Within PET-MAD-S 1.6 (machine-learned potential), In2GaAsPSb [Cm] (+3.38% shear strain between [100] and [010]) is found to have a total energy per atom referenced to zero strain of 2.096 meV per atom and a shear stress of 0.739 GPa.

α-rhombohedral B (+2.4% biaxial strain in the (0001) plane) was studied in GGA-PBEsol, where its total energy per atom referenced to zero strain equals 13.85 meV per atom and its mean in-plane normal stress in the tension-positive convention equals 12.22 GPa.

Cs$_2$Pb$_2$I$_2$Cl$_3$Br [Amm2] (+5.4% shear strain between [100] and [001]) was studied in DFT-LDA, where its total energy per atom referenced to zero strain equals 0.659 meV per atom and its shear stress equals 0.161 GPa.

Within MACE-MPA-0 (machine-learned potential), Sr$_2$Ca$_2$SbBiO [I4mm] (-2% uniaxial strain along [001]) is found to have a total energy per atom referenced to zero strain of 2.775 meV per atom and a uniaxial stress (+ tensile, − compressive) of -1.550 GPa.

MgZnO$_2$ [Cmmm] (+1% biaxial strain in the (001) plane, other dimensions held) was studied in r²SCAN, where its total energy per atom referenced to zero strain equals 1.787 meV per atom and its mean in-plane normal stress in the tension-positive convention equals 2.452 GPa.

Within AM05, CsBrF$_2$ [R$\bar{3}$m] (-0.75% biaxial strain in the (0001) plane) is found to have a total energy per atom referenced to zero strain of 0.416 meV per atom and a mean in-plane normal stress in the tension-positive convention of -0.124 GPa.

Within r²SCAN, wurtzite GaN [P63mc] (+2.4% uniaxial strain along [1-100]) is found to have a total energy per atom referenced to zero strain of 5.909 meV per atom and a uniaxial stress (+ tensile, − compressive) of 7.147 GPa.

Sc$_2$Te [I4/mmm] (+3% biaxial strain in the (001) plane, other dimensions held) was studied in PET-OMat-S (machine-learned potential), where its total energy per atom referenced to zero strain equals 17.92 meV per atom and its mean in-plane normal stress in the tension-positive convention equals 3.796 GPa.

Within HSE, CoB [Pnma] (+0.8% biaxial strain in the (001) plane) is found to have a total energy per atom referenced to zero strain of 1.641 meV per atom and a mean in-plane normal stress in the tension-positive convention of 4.365 GPa.

Within PBEsol+D3(BJ), KMg$_4$SbBi$_2$ [P4/mmm] (+0.8% uniaxial strain along [001]) is found to have a total energy per atom referenced to zero strain of 0.258 meV per atom and a uniaxial stress (+ tensile, − compressive) of 0.360 GPa.

Within CHGNet 0.3.0 (machine-learned potential), cubic Sr$_2$Si [Fm$\bar{3}$m] (-1.6% biaxial strain in the (001) plane) is found to have a total energy per atom referenced to zero strain of 3.249 meV per atom and a mean in-plane normal stress in the tension-positive convention of -0.852 GPa.

Pb$_3$MgSe$_2$Te$_2$ [R3m] (+2% biaxial strain in the (10-10) plane, other dimensions held) was studied in DFT-LDA, where its total energy per atom referenced to zero strain equals 8.259 meV per atom and its mean in-plane normal stress in the tension-positive convention equals 2.268 GPa.

Within optB86b-vdW, ZnAl2O4 spinel [Fd-3m] (-2.25% uniaxial strain along [111]) is found to have a total energy per atom referenced to zero strain of 5.375 meV per atom and a uniaxial stress (+ tensile, − compressive) of -7.645 GPa.

Sc$_2$InAlN$_4$ [R3m] (+1.5% biaxial strain in the (0001) plane) was studied in GGA-PBEsol, where its total energy per atom referenced to zero strain equals 6.992 meV per atom and its mean in-plane normal stress in the tension-positive convention equals 6.997 GPa.

Within r²SCAN, Mg$_2$C [Fm$\bar{3}$m] (+2.25% biaxial strain in the (110) plane, other dimensions held) is found to have a total energy per atom referenced to zero strain of 9.941 meV per atom and a mean in-plane normal stress in the tension-positive convention of 5.045 GPa.

Within PET-OMat-S (machine-learned potential), Ti$_4$MoWAl$_6$ [C2/m] (+1.6% uniaxial strain along [010]) is found to have a total energy per atom referenced to zero strain of 1.716 meV per atom and a uniaxial stress (+ tensile, − compressive) of 2.250 GPa.

Within GGA-PBEsol, NaAlSe$_2$ [C2/c] (-0.8% biaxial strain in the (001) plane) is found to have a total energy per atom referenced to zero strain of 0.506 meV per atom and a mean in-plane normal stress in the tension-positive convention of -0.294 GPa.

Within r²SCAN+D4, Ga$_2$AlN$_2$P [Imm2] (+1.5% biaxial strain in the (100) plane) is found to have a total energy per atom referenced to zero strain of 6.385 meV per atom and a mean in-plane normal stress in the tension-positive convention of 5.049 GPa.

Within GGA-PBEsol, MgHg3S2Te2 [Pm] (+0.8% biaxial strain in the (001) plane) is found to have a total energy per atom referenced to zero strain of 0.703 meV per atom and a mean in-plane normal stress in the tension-positive convention of 0.483 GPa.

Within GGA-PBEsol, half-Heusler TiCoSb (+2.4% biaxial strain in the (001) plane) is found to have a total energy per atom referenced to zero strain of 17.29 meV per atom and a mean in-plane normal stress in the tension-positive convention of 6.978 GPa.

Within DFT-LDA, SnSi3 [Pmmn] (-0.75% biaxial strain in the (010) plane) is found to have a total energy per atom referenced to zero strain of 1.395 meV per atom and a mean in-plane normal stress in the tension-positive convention of -1.263 GPa.

wurtzite ZnO [P63mc] (+4.5% shear strain between [0001] and [1-100]) was studied in PBEsol+D3, where its total energy per atom referenced to zero strain equals 1.731 meV per atom and its shear stress equals 1.022 GPa.

Within GGA-PBEsol, Bi$_2$O$_2$S [Pnnm] (+1% uniaxial strain along [001]) is found to have a total energy per atom referenced to zero strain of 0.696 meV per atom and a uniaxial stress (+ tensile, − compressive) of 1.286 GPa.

BaZnO$_2$ [Cmcm] (-1% biaxial strain in the (001) plane) was studied in DFT-LDA, where its total energy per atom referenced to zero strain equals 2.538 meV per atom and its mean in-plane normal stress in the tension-positive convention equals -2.634 GPa.

Zn5S2Se2Te [R3m] (+3% biaxial strain in the (10-10) plane) was studied in SG4, where its total energy per atom referenced to zero strain equals 13.20 meV per atom and its mean in-plane normal stress in the tension-positive convention equals 3.202 GPa.

Zr$_2$SiGeO$_8$ [I$\bar{4}$m2] (+2% biaxial strain in the (110) plane, other dimensions held) was studied in GGA-PBEsol, where its total energy per atom referenced to zero strain equals 13.65 meV per atom and its mean in-plane normal stress in the tension-positive convention equals 9.254 GPa.

Within r²SCAN, Rb3KI4 [Cmmm] (-2% biaxial strain in the (001) plane) is found to have a total energy per atom referenced to zero strain of 2.586 meV per atom and a mean in-plane normal stress in the tension-positive convention of -0.439 GPa.

BaGeAs$_2$O$_8$ [C2/m] (-2% biaxial strain in the (001) plane) was studied in rMS-RPBEl, where its total energy per atom referenced to zero strain equals 7.352 meV per atom and its mean in-plane normal stress in the tension-positive convention equals -3.559 GPa.

Within r²SCAN+D3(BJ), 3R-WS2 [R3m] (+4.5% shear strain between [11-20] and [0001]) is found to have a total energy per atom referenced to zero strain of 1.837 meV per atom and a shear stress of 0.718 GPa.

Within PET-OMAD-S (machine-learned potential), Li2TlAlSe4 [I-4] (-3% biaxial strain in the (001) plane, other dimensions held) is found to have a total energy per atom referenced to zero strain of 10.50 meV per atom and a mean in-plane normal stress in the tension-positive convention of -2.436 GPa.

Within PET-OMAD-S (machine-learned potential), Pb$_2$Hg$_4$Se$_3$S$_3$ [P1] (+3% biaxial strain in the (001) plane, other dimensions held) is found to have a total energy per atom referenced to zero strain of 9.072 meV per atom and a mean in-plane normal stress in the tension-positive convention of 1.635 GPa.

CdZnSSe [R3m] (-4.5% uniaxial strain along [0001], other dimensions held) was studied in GGA-PBEsol, where its total energy per atom referenced to zero strain equals 18.61 meV per atom and its uniaxial stress (+ tensile, − compressive) equals -5.410 GPa.